clean amorphous Al2O3 surface, etch step (*Br)(*O)(*OH)2AlBr2 → the surface without it + AlBr3(g) (AlBr3 leaving; once the site has reacted with 3 HBr), at the Al that starts bonded to O at 1.86, O at 1.92, O at 1.96, Br at 2.42, Br at 2.60 and Br at 2.65 Å, whose 1.92 Å bond breaks, whose 1.86 Å bond breaks, whose 1.96 Å bond breaks, 1.11 nm² cell
functional: RPBE//r2SCAN+rVV10
remark: not checked against measurements; one patch of a glass that a learned potential made
energy of reaction to form the isolated products: 0.94 eV

the reaction AlH2(N(CH3)3)* → AlH2* + N(CH3)3* on Al/Ru-terminated RuAl(110)
functional: rev-vdW-DF2
remark: this method puts whole depositions too far uphill
ΔE_rxn (species adsorbed separately): 0.49 eV

CHCNH* → CCNH* + H* on Pt(111)
functional: optB88-vdW//rev-vdW-DF2
remark: not checked against measurements
ΔE_rxn (species adsorbed separately): 0.24 eV

CH3CH2I(ads) → CH2CH2I(ads) + H(ads) on Ru(0001) at a PF3 precoverage of 2.9 nm⁻², in-plane cell area 1.02 nm²
functional: RPBE//rev-vdW-DF2
remark: not checked against measurements; an adsorbed state may be short-lived
ΔE_rxn (species adsorbed separately): 0.57 eV

clean β-Si3N4(10-10) surface, etch step CH2F2(g) → CH2F (on 1 N) + F (on 1 Si), with the surface's N-Si parted (CH2F2 breaking its C-F bond), simulation cell of 1.32 nm²
functional: HSE06-D3(BJ)//r2SCAN+rVV10
remark: not checked against measurements
reaction energy from separated reactants to product: -4.83 eV

reaction ZrF2* + H* → ZrF* + HF* on Si-terminated ZrSi2(021) (axes c < a < b)
functional: rev-vdW-DF2
remark: this method puts whole depositions too far uphill
ΔE_rxn (species adsorbed separately): 1.84 eV

uncovered In0.5Ga0.5As (110) crystal face, etch step COF2(g) → COF (on 1 As) + F (on 1 In) (COF2 breaking its C-F bond), simulation cell of 1.46 nm²
functional: HSE06-D3(BJ)//r2SCAN+rVV10
remark: not checked against measurements; the alloy is an ordered stand-in
reaction energy from separated reactants to product: -0.66 eV

Si0.5Ge0.5(100)-(2×1), with one H on each dimer atom, etch step (*Ge)2(*SiH)Ge• + F2(g) → (*Ge)2(*SiH)GeF + F(g) (the dangling bond taking F from F2), 1.22 nm² cell
functional: RPBE//r2SCAN+rVV10
remark: not checked against measurements; one random arrangement of the alloy; other bonds change too
E(separated products) − E(separated reactants): -2.74 eV
E(adsorbed products) − E(separated reactants): -6.19 eV
energy required to desorb the volatile reaction product: 3.45 eV

the reaction AlFI2* → AlFI* + I* on Al-terminated D023-ZrAl3(110)
functional: rev-vdW-DF2
remark: this method puts whole depositions too far uphill
ΔE_rxn (species adsorbed separately): 0.02 eV

amorphous SiO2 with a surface OH density of 4.1 nm⁻², reaction O-H* + O-Zr(OH)3* → (O)2Zr(OH)2* + H2O (condensation; following O-H* + ZrCl4 → O-ZrCl3* + HCl and then O-ZrCl3* + H2O → O-ZrCl2(OH)* + HCl and then O-ZrCl2(OH)* + H2O → O-ZrCl(OH)2* + HCl and then O-ZrCl(OH)2* + H2O → O-Zr(OH)3* + HCl; the grafted Zr is bonded to one O and one OH of the surface), in-plane supercell area of 1.45 nm²
functional: r2SCAN+rVV10
remark: not checked against measurements; may be largely strain; one patch of a glass that a learned potential made
reaction energy ΔE with the products at infinite separation: 0.51 eV
reaction energy to the bound products, pre-desorption: -0.06 eV
energy change on desorption of the product molecule (adsorbed → gas): 0.58 eV

EtCp* → cyclo[C(CHCH3)CHCHCHCH]* + H* on Rh(100)
functional: RPBE//rev-vdW-DF2
remark: not checked against measurements
ΔE_rxn (species adsorbed separately): -0.15 eV

reaction Ir(EtCp)(chd)* + O* → Ir(chd)* + cyclo[C(CH2CH3)(O)CHCHCHCH]* on Ir(100), chd: 1,3-cyclohexadiene
functional: r2SCAN+rVV10//rev-vdW-DF2
remark: this method puts whole depositions too far uphill; an adsorbed state has a lower form, perhaps behind a barrier
ΔE_rxn (species adsorbed separately): -3.81 eV

AlH(CH3)2* dissociation to Al(CH3)2* and H* on the Al/Sc-terminated Al3Sc(111) surface with 10.3 preadsorbed Sc atoms per nm², in-plane cell area 1.16 nm²
functional: rev-vdW-DF2
remark: this method puts whole depositions too far uphill; the program warned about an electronic state; it may split as it lands
ΔE_rxn (species adsorbed separately): -0.51 eV

reaction Ni(tmeda)* → Ni(CH3N(CH3)CH2CHN(CH3)CH3)* + H* on Al-terminated NiAl(100), tmeda: tetramethylethylenediamine
functional: r2SCAN+rVV10//rev-vdW-DF2
remark: this method puts whole depositions too far uphill
ΔE_rxn (species adsorbed separately): -0.51 eV

amorphous ZnSnO3, reaction Sn-O + NH3 → Sn-NH2 + H-O of one molecule with one Sn-O bond, at one 2.03 Å bond picked as typical, with the attacked Sn bonded to 6 O, and the leaving O to 1 Zn and 2 Sn at angles of 106° and 128° to the bond
functional: rev-vdW-DF2 on r2SCAN+rVV10 geometries
remark: the same calculation in r2SCAN+rVV10 missed its lab check on reaction energies; a learned potential made the glass; other bonds change too; the search is unsure in glasses with a metal; the energy may include a settling of the glass
ΔE_rxn (vs. free molecule + empty glass, negative = favourable): 2.13 eV

the reaction CH3C(CH3)O* → CH3C(CH2)O* + H* on W(110)
functional: RPBE//rev-vdW-DF2
remark: not checked against measurements
ΔE_rxn (species adsorbed separately): -0.65 eV

CHCHCCC* → C2H2* + CCC* on Co/Si-terminated CoSi2(110)
functional: r2SCAN+rVV10//rev-vdW-DF2
remark: not checked against measurements
ΔE_rxn (species adsorbed separately): 1.05 eV

(10-14) facet of NiCl2, ligand transfer Cl* + Sn(acac)2 → acac* + SnCl(acac), which hands acac to a top Ni atom (originally bonded to 5 Cl), surface area of 1.44 nm² per cell
functional: RPBE//r2SCAN+rVV10
remark: not checked against measurements
E_rxn, isolated reactants to isolated products: 0.04 eV

Hf(NH2)F4* → Hf(NH2)F3* + F* on Hf/N-terminated HfN(100)
functional: rev-vdW-DF2
remark: this method puts whole depositions too far uphill
ΔE_rxn (species adsorbed separately): 0.51 eV

amorphous Zr2Al2O7, reaction Zr-O + HBr → Zr-Br + H-O of one molecule with one Zr-O bond, at one 2.17 Å bond picked for a low transition state and for a low product, with the attacked Zr bonded to 7 O, and the leaving O to 1 Al and 2 Zr at angles of 99° and 138° to the bond
functional: r2SCAN on r2SCAN+rVV10 geometries
remark: the same calculation in r2SCAN+rVV10 missed its lab check on reaction energies; a learned potential made the glass; other bonds change too; the search is unsure in glasses with a metal; the molecule falls apart with no barrier; the attacked bond doesn't fully break
ΔE_rxn (vs. free molecule + empty glass, negative = favourable): 0.22 eV

reaction Al(CH3CH(CH2)CH3)(Me-amd)* → Al(CH3CH(CH2)CH3)* + Me-amd* on Al/Cu-terminated θ-CuAl2(101), Me-amd: N,N'-dimethylacetamidinate
functional: r2SCAN+rVV10//rev-vdW-DF2
remark: this method puts whole depositions too far uphill
ΔE_rxn (species adsorbed separately): 0.35 eV

GeO2 in the amorphous state, reaction Ge-O + HCl → Ge-Cl + H-O of one molecule with one Ge-O bond, attack on Ge bonded to 4 O, cleaving one 1.74 Å bond to O that bridges 2 Ge at 136°, site chosen for low product energy
functional: rev-vdW-DF2 on r2SCAN+rVV10 geometries
remark: the same calculation in r2SCAN+rVV10 missed its lab check on reaction energies; a learned potential made the glass; the attacked bond doesn't fully break
ΔE_rxn (vs. free molecule + empty glass, negative = favourable): -0.91 eV

dissociation of SiI3N(CH3)2* into SiI2N(CH3)2* and I* on the Si-terminated HfSi(210) surface (lattice parameters b < c < a)
functional: RPBE//rev-vdW-DF2
remark: not checked against measurements; an adsorbate has partly split
ΔE_rxn (species adsorbed separately): -1.20 eV

surface reaction MoBr(ads) → Mo(ads) + Br(ads) on Mo(111)
functional: optB88-vdW//rev-vdW-DF2
remark: this method puts whole depositions too far uphill
ΔE_rxn (species adsorbed separately): 0.03 eV